Simulation summary

Calculations on Ti7Nb (Im-3m) with DFT (PBEsol) yield a density of states within about 0.2 eV of the Fermi level of 2.163 states/eV per atom.
Calculations on a sheet of HfPtSe$_2$Te$_2$ with SCAN (remark: doubtful) yield an ionization energy of 4.91 eV.
With GFN1-xTB (tight binding), we obtain for monoclinic Si$_9$Sn (Cm) (remark: doubtful) a mean electron mass of 0.44 m_e.
With DFT (PBEsol), we obtain for rhombohedral Sb$_2$Se$_2$SnTe$_2$ (R$\bar{3}$m) an energy of formation of -0.14 eV/atom.
Calculations on trigonal CdS$_6$Zn$_5$ (P3m1) with DFT (PBE) yield a theoretical band gap of 1.72 eV.
With DFT-LDA, we obtain for NbPBr (P-6m2) (remark: doubtful) a density of states within about 0.2 eV of the Fermi level of 0.421 states/eV per atom.
Calculations on In4Ga2P5As (Pm) with DFT (PBE) yield a mean electron mass of 0.04 m_e.
With MACE-MPA-0 (machine-learned potential), we obtain for SrAl2ZrO6 (Imm2) a volume of 10.7 Å³/atom.
With PBE0@PBE, we obtain for a sheet of ZrNCl (zirconium nitride chloride) (+1.5% uniaxial strain in its plane, at right angles to a shortest lattice vector, other dimensions held) a theoretical smallest direct gap of 4.036 eV.
With r2SCAN meta-GGA, we obtain for rhombohedral CoO$_6$RuV$_2$ (R3) (+1% biaxial strain in the (0001) plane) (remark: doubtful: the run may have ended in a false, metastable or unconverged electronic or spin state) a volume of 9.9 Å³/atom.
Calculations on trigonal MoS$_3$SeW (P3m1) (-1.2% biaxial strain in the (0001) plane) with GFN1-xTB (tight binding) (remark: doubtful: it relaxed to a cell whose proportions differ from the given one's by over 8%) yield a theoretical band gap of 1.38 eV.
Calculations on hexagonal C$_3$In$_3$Sc (P6$_3$/mmc) with PET-OMat-S (machine-learned potential) yield a bulk modulus of 106 GPa.